First-principles data

low-cristobalite SiO₂ (101) facet terminated by single silanols at 4.9/nm², C atom (in C4H11NSi; bonded to 3 H and N; one of 2 alike) of the adsorbed product of the step O-SiMe2(NMe2)* + H → O-SiMe(NMe2)(CH2)* + H2 (earlier: SiMe2(NMe2)2 binds at O-H and loses NMe2 as HNMe2), surface coverage 0.61 nm⁻²
functional: r2SCAN ΔSCF on r2SCAN+rVV10 geometries
remark: not checked against measurements; the product may have lower forms
change in C 1s binding energy from that of C bonded to one N and 3 H in bis(dimethylamino)dimethylsilane vapour: 0.17 eV

hydroxylated m-HfO₂(1̄11) with terminal and bridging OH coverages of 2.3 and 2.3 nm⁻², C atom (in C2H7N, which has no bond to the surface; bonded to 3 H and N; one of 2 alike) of reacted Zr(NMe2)4 (split into C6H18N3Zr (on Hf and O) and C2H7N (with H from the slab, with no bond to the surface)), surface coverage 0.76 nm⁻²
functional: r2SCAN ΔSCF on r2SCAN+rVV10 geometries
remark: not checked against measurements; other products may be lower
C 1s core-level shift (CLS) vs. gas-phase Zr(NMe2)4 C bonded to 3 H and N, mean of 8 alike atoms: -0.13 eV
initial-state part of the C 1s shift (relative to C bonded to 3 H and N in gaseous Zr(NMe2)4, a mean over 8 such atoms): 0.52 eV
ΔEFS(C 1s) relative to C bonded to 3 H and N in gaseous Zr(NMe2)4, averaged over 8 such atoms: -0.65 eV

corundum (Al₂O₃), yttrium atom occupying an aluminum lattice site adjacent to a carbon atom occupying an aluminum lattice site, charge -1, atom: C with 3 O at 1.47 to 1.52 Å and 1 Al at 2.07 Å, part of the defect
functional: PBEsol ΔSCF on r2SCAN geometries
remark: such values missed their lab check; less sure, as charge may have moved towards the hole
C 1s BE shift referenced to the carbon-on-aluminum defect with charge +1: -4.18 eV

NH₂- and H-passivated Si(100)-2×1 (one of each per dimer, NH₂ lining one side of the row and H the other), C atom (bonded to 3 H and Ga; one of 3 alike) of intact adsorbed GaMe3, surface coverage 0.85 nm⁻²
functional: PBEsol ΔSCF on r2SCAN+rVV10 geometries
remark: not checked against measurements
C 1s core-electron binding energy shift (ΔCEBE) from C attached to 3 H and one Ga in gaseous Me3Ga: -2.23 eV